Simulation summary

formula & space group & system & method & remark & result & measured \\
\hline
tetragonal O$_{2}$Zr & - & ε_[001] = +2.4%, uniaxial & GGA-PBEsol & - & calculated electronic band gap 4.1 eV & unstrained O2Zr (tetragonal, P42/nmc): band gap 5.8 eV \\
O$_{4}$SiZr & P$\bar{3}$m1 & - & GGA-PBE & doubtful & calculated lowest direct band-gap energy E$_{dir}$ 4.106 eV & - \\
SrCa3Hg2Sn2 & P-4m2 & +3% uniaxial strain along [001] & GGA-PBE & - & lattice parameter a 5.505 Å; cell parameter along the c axis 7.965 Å; D$_{calc}$ 5.822 g cm⁻³; average nearest-neighbor distance 3.372 Å; shortest Sn nearest-neighbour distance 3.353 Å; maximum distance from Sn to its first-shell neighbors 4.146 Å & - \\
Ge$_{2}$MoSi$_{2}$W & Cm & - & AM05 & - & heat of formation -0.3 eV atom⁻¹ & - \\
Al$_{2}$InN$_{5}$Sc$_{2}$ & R$\bar{3}$m & - & GGA-PBE & - & calculated lowest direct band-gap energy E$_{dir}$ 1.726 eV & - \\
Hf$_{2}$KLaO$_{6}$ & Amm2 & at 8 GPa & MACE-MPA-0 (machine-learned potential) & - & volume per atom 13 A^3/atom & - \\
spinel MgO$_{4}$Ti$_{2}$ & - & - & GGA-PBE & - & density of states within about 0.4 eV of the Fermi energy 0.584 states/eV per atom & - \\
C$_{2}$N$_{2}$Nb$_{3}$Ta & C2/m & biaxial ε$_{∥}$ = +3%, (100) plane & AM05 & - & volume per atom 11 A^3/atom & - \\